Ga$_2$SrP$_2$ (R$\bar{3}$m) / PET-OMat-S (machine-learned potential) / formation energy from the elements: -0.7 eV/atom
Co$_2$IrTi$_3$ (P4/mmm) / MVS / calculated energy gap: 0.0 eV
Al$_3$CuNiIr (P4mm) / r²SCAN+rVV10 (remark: doubtful) / c-axis resistivity–mean free path product: 33.52 10⁻¹⁶ Ω m²
AlB$_2$P$_3$ (P3m1) / SevenNet-0 (machine-learned potential) / average volume per atom: 14 A^3/atom
NiPt$_2$Co (P2/m), +2.4% (001) biaxial strain / HSE12 / density of electronic states g(E) within roughly 0.2 eV on either side of the Fermi level: 0.330 states/eV per atom / electron spin polarization in an energy window around E$_F$: -18.31 % / largest atomic spin magnetic moment: 2.335 Bohr magnetons / strain energy: 19.96 meV per atom / average in-plane normal stress (+ tensile, − compressive): 8.878 GPa
Sn$_2$Cu$_2$Ca (C2/m) / DFT (r2SCAN) / density of electronic states g(E) within roughly 0.2 eV on either side of the Fermi level: 0.352 states/eV per atom
Au$_2$B (P6$_3$/mmc) / DFT (r2SCAN) / average volume per atom: 14 A^3/atom
Al$_2$InP$_2$Sb (I$\bar{4}$m2), at 4 GPa / DFT (r2SCAN) / frequency of the lowest Γ-point optical mode (negative values denote imaginary frequencies): 71.55 1/cm / κ$_l$,avg (300 K): 31.94 W/m-K / lattice thermal conductivity κ$_⊥$ (normal to c) at 300 K: 36.08 W/m-K / isotopically pure lattice thermal conductivity κ$_{pure}$ at 300 K, averaged over x, y and z: 32.30 W/m-K
Hf$_2$Na$_2$O$_5$ (C2/m), uniaxial strain ∥ [100]: +1.5%, transverse dimensions constant / DD-PBE0 / calculated energy gap: 6.7 eV
Sn$_2$Li$_2$BrCl$_5$ (P1) / DFT (LDA) / formation energy from the elements: -1.5 eV/atom
InTmGd (P6$_3$/mmc) / DFT-PBEsol / density of electronic states g(E) within roughly 0.4 eV on either side of the Fermi level: 3.344 states/eV per atom / electron spin polarization in an energy window around E$_F$: -81.07 % / largest atomic spin magnetic moment: 6.944 Bohr magnetons
La2YLuO6 (P-6m2) / DFT-PBEsol / formation energy from the elements: -3.3 eV/atom